First-principles data

Compound, Functional, Remark, Longest F-P bond length within the adsorbate [Å], Mo-N bond length within the adsorbate [Å], N-H bond length within the adsorbate [Å]
Mo(NH)(PF₃)/β-Mo₂N(001) (mixed Mo/N termination), rev-vdW-DF2, "some starts fell apart, so it may be short-lived", 1.75, 2.07, 1.03